Calculated properties

We ran DFT-PBEsol on BaMoWO6 [P312] and found that its cell volume per atom is 15.2 Å³ per atom.